Calculated properties

With PBEsol, we obtain for a neutral O interstitial in AgCuAl6 (space group Fm-3m) (32-atom cell, from the pure elements) a formation enthalpy of -3.49 eV. With PBEsol, we obtain for Ge$_3$Si$_3$N$_8$ (space group P-6, #174) a calculated maximum gap around the Fermi energy of 3.186 eV and a calculated energy of the lowest unoccupied state relative to the highest occupied state of 3.186 eV.